DFT (r2SCAN) gives Ag₃O₈PdSc₃ (space group C2/m, no. 12) a root-mean-square displacement of silver atoms along a at 298 K of 0.140 Å, an rms displacement of Ag along the b axis at 298 K of 0.133 Å, a square root of the c-axis mean-square displacement (MSD) of Ag at 298 K of 0.105 Å, a root-mean-square displacement of palladium atoms along a at 298 K of 0.063 Å, an rms displacement of Pd along the b axis at 298 K of 0.062 Å and a square root of the c-axis mean-square displacement (MSD) of Pd at 298 K of 0.081 Å.
DFT (r2SCAN) gives TiO2(B) (space group C2/m) a root-mean-square displacement of titanium atoms along a at 298 K of 0.063 Å, an rms displacement of Ti along the b axis at 298 K of 0.063 Å, a square root of the c-axis mean-square displacement (MSD) of Ti at 298 K of 0.064 Å, a root-mean-square displacement of oxygen atoms along a at 298 K of 0.082 Å, an rms displacement of O along the b axis at 298 K of 0.086 Å and a square root of the c-axis mean-square displacement (MSD) of O at 298 K of 0.079 Å.
DFT (r2SCAN) predicts that Cu₂GaO₄Sc (space group P3̄m1, no. 164) has a square root of the c-axis mean-square displacement (MSD) of Cu at 298 K of 0.062 Å, an rms displacement of Cu perpendicular to c at 298 K of 0.128 Å, a square root of the c-axis mean-square displacement (MSD) of Sc at 298 K of 0.100 Å, an rms displacement of Sc perpendicular to c at 298 K of 0.060 Å, a square root of the c-axis mean-square displacement (MSD) of Ga at 298 K of 0.075 Å and an rms displacement of Ga perpendicular to c at 298 K of 0.066 Å.
DFT (r2SCAN) predicts that BaAl(BO3)F2 (space group P-62c) has a square root of the c-axis mean-square displacement (MSD) of Ba at 298 K of 0.087 Å, an rms displacement of Ba perpendicular to c at 298 K of 0.089 Å, a square root of the c-axis mean-square displacement (MSD) of Al at 298 K of 0.085 Å, an rms displacement of Al perpendicular to c at 298 K of 0.072 Å, a square root of the c-axis mean-square displacement (MSD) of B at 298 K of 0.092 Å and an rms displacement of B perpendicular to c at 298 K of 0.071 Å.
r2SCAN+rVV10 predicts that GdKTe₄ (space group P4/nbm, no. 125) has a square root of the c-axis mean-square displacement (MSD) of K at 298 K of 0.138 Å, an rms displacement of K perpendicular to c at 298 K of 0.163 Å, a square root of the c-axis mean-square displacement (MSD) of Gd at 298 K of 0.131 Å, an rms displacement of Gd perpendicular to c at 298 K of 0.098 Å, a square root of the c-axis mean-square displacement (MSD) of Te at 298 K of 0.137 Å and an rms displacement of Te perpendicular to c at 298 K of 0.109 Å.
r2SCAN+U gives iron(III) phosphite (Fe₂(HPO₃)₃) (space group P6₃/m, no. 176) a square root of the c-axis mean-square displacement (MSD) of O at 298 K of 0.108 Å and an rms displacement of O perpendicular to c at 298 K of 0.132 Å.
r2SCAN+rVV10 gives orthorhombic cesium calcium iodide a root-mean-square displacement of cesium atoms along a at 298 K of 0.224 Å, an rms displacement of Cs along the b axis at 298 K of 0.193 Å, a square root of the c-axis mean-square displacement (MSD) of Cs at 298 K of 0.236 Å, a root-mean-square displacement of calcium atoms along a at 298 K of 0.137 Å, an rms displacement of Ca along the b axis at 298 K of 0.138 Å and a square root of the c-axis mean-square displacement (MSD) of Ca at 298 K of 0.146 Å.
DFT (r2SCAN) predicts that BaCr2S4 (space group Pmmn) has a root-mean-square displacement of sulfur atoms along a at 298 K of 0.086 Å, an rms displacement of S along the b axis at 298 K of 0.090 Å and a square root of the c-axis mean-square displacement (MSD) of S at 298 K of 0.083 Å.
DFT (r2SCAN) gives Fe₂Si₅V₄ (space group Ibam, no. 72) a root-mean-square displacement of silicon atoms along a at 298 K of 0.063 Å, an rms displacement of Si along the b axis at 298 K of 0.061 Å and a square root of the c-axis mean-square displacement (MSD) of Si at 298 K of 0.069 Å.
r2SCAN+rVV10 predicts that Ca₃SrTe₄ (space group Cmmm, no. 65) has a root-mean-square displacement of strontium atoms along a at 298 K of 0.104 Å, an rms displacement of Sr along the b axis at 298 K of 0.105 Å, a square root of the c-axis mean-square displacement (MSD) of Sr at 298 K of 0.102 Å, a root-mean-square displacement of calcium atoms along a at 298 K of 0.110 Å, an rms displacement of Ca along the b axis at 298 K of 0.111 Å and a square root of the c-axis mean-square displacement (MSD) of Ca at 298 K of 0.110 Å.
DFT (r2SCAN) predicts that MnNa₂S₄Ti (space group P2/m, no. 10) has a root-mean-square displacement of sodium atoms along a at 298 K of 0.130 Å, an rms displacement of Na along the b axis at 298 K of 0.124 Å, a square root of the c-axis mean-square displacement (MSD) of Na at 298 K of 0.122 Å, a root-mean-square displacement of manganese atoms along a at 298 K of 0.109 Å, an rms displacement of Mn along the b axis at 298 K of 0.093 Å and a square root of the c-axis mean-square displacement (MSD) of Mn at 298 K of 0.115 Å.
r2SCAN+rVV10 predicts that BiCa₂NSr (space group P4/mmm, no. 123) has a square root of the c-axis mean-square displacement (MSD) of Sr at 298 K of 0.076 Å, an rms displacement of Sr perpendicular to c at 298 K of 0.097 Å, a square root of the c-axis mean-square displacement (MSD) of Ca at 298 K of 0.113 Å, an rms displacement of Ca perpendicular to c at 298 K of 0.099 Å, a square root of the c-axis mean-square displacement (MSD) of Bi at 298 K of 0.103 Å and an rms displacement of Bi perpendicular to c at 298 K of 0.088 Å.
DFT (r2SCAN) gives MnO₂S₂Sr₂Zn (space group P3m1, no. 156) a square root of the c-axis mean-square displacement (MSD) of O at 298 K of 0.095 Å, an rms displacement of O perpendicular to c at 298 K of 0.101 Å, a square root of the c-axis mean-square displacement (MSD) of S at 298 K of 0.108 Å and an rms displacement of S perpendicular to c at 298 K of 0.092 Å.
DFT (r2SCAN) predicts that monoclinic zirconium molybdate (space group C2/c, no. 15) has a root-mean-square displacement of zirconium atoms along a at 298 K of 0.063 Å, an rms displacement of Zr along the b axis at 298 K of 0.069 Å, a square root of the c-axis mean-square displacement (MSD) of Zr at 298 K of 0.064 Å, a root-mean-square displacement of molybdenum atoms along a at 298 K of 0.082 Å, an rms displacement of Mo along the b axis at 298 K of 0.087 Å and a square root of the c-axis mean-square displacement (MSD) of Mo at 298 K of 0.070 Å.
DFT (r2SCAN) predicts that lanthanum copper oxyselenide (LaCuOSe) (space group P4/nmm, no. 129) has a square root of the c-axis mean-square displacement (MSD) of Se at 298 K of 0.104 Å and an rms displacement of Se perpendicular to c at 298 K of 0.101 Å.
DFT (r2SCAN) predicts that B₆Ba₃H₂O₁₃ (space group Pc, no. 7) has a root-mean-square displacement of barium atoms along a at 298 K of 0.094 Å, an rms displacement of Ba along the b axis at 298 K of 0.093 Å, a square root of the c-axis mean-square displacement (MSD) of Ba at 298 K of 0.093 Å, a root-mean-square displacement of hydrogen atoms along a at 298 K of 0.159 Å, an rms displacement of H along the b axis at 298 K of 0.142 Å and a square root of the c-axis mean-square displacement (MSD) of H at 298 K of 0.144 Å.
DFT (r2SCAN) gives Ca₂HfO₄ (space group Pbca, no. 61) a root-mean-square displacement of oxygen atoms along a at 298 K of 0.086 Å, an rms displacement of O along the b axis at 298 K of 0.087 Å and a square root of the c-axis mean-square displacement (MSD) of O at 298 K of 0.084 Å.
DFT (r2SCAN) gives Ba3Sc2O5Te (space group P4/mmm) a square root of the c-axis mean-square displacement (MSD) of Te at 298 K of 0.114 Å and an rms displacement of Te perpendicular to c at 298 K of 0.086 Å.
r2SCAN+U predicts that LiO₄PV (space group Cmcm, no. 63) has a root-mean-square displacement of phosphorus atoms along a at 298 K of 0.059 Å, an rms displacement of P along the b axis at 298 K of 0.059 Å, a square root of the c-axis mean-square displacement (MSD) of P at 298 K of 0.064 Å, a root-mean-square displacement of oxygen atoms along a at 298 K of 0.083 Å, an rms displacement of O along the b axis at 298 K of 0.078 Å and a square root of the c-axis mean-square displacement (MSD) of O at 298 K of 0.078 Å.
DFT (r2SCAN) predicts that GaIn₃N₄ (space group Cm, no. 8) has a root-mean-square displacement of nitrogen atoms along a at 298 K of 0.074 Å, an rms displacement of N along the b axis at 298 K of 0.074 Å and a square root of the c-axis mean-square displacement (MSD) of N at 298 K of 0.073 Å.
DFT (r2SCAN) gives Cr₂MoSi₆ (space group C222, no. 21) a root-mean-square displacement of silicon atoms along a at 298 K of 0.062 Å, an rms displacement of Si along the b axis at 298 K of 0.061 Å and a square root of the c-axis mean-square displacement (MSD) of Si at 298 K of 0.060 Å.
DFT (r2SCAN) gives SrCa4P8 (space group C2/m) a root-mean-square displacement of phosphorus atoms along a at 298 K of 0.084 Å, an rms displacement of P along the b axis at 298 K of 0.085 Å and a square root of the c-axis mean-square displacement (MSD) of P at 298 K of 0.087 Å.
DFT (r2SCAN) predicts that CuPrS₂ (space group P2₁/c, no. 14) has a root-mean-square displacement of praseodymium atoms along a at 298 K of 0.086 Å, an rms displacement of Pr along the b axis at 298 K of 0.077 Å, a square root of the c-axis mean-square displacement (MSD) of Pr at 298 K of 0.084 Å, a root-mean-square displacement of copper atoms along a at 298 K of 0.111 Å, an rms displacement of Cu along the b axis at 298 K of 0.132 Å and a square root of the c-axis mean-square displacement (MSD) of Cu at 298 K of 0.134 Å.
r2SCAN+rVV10 gives AlInTe₄Zn (space group I4̄, no. 82) a square root of the c-axis mean-square displacement (MSD) of Te at 298 K of 0.116 Å and an rms displacement of Te perpendicular to c at 298 K of 0.117 Å.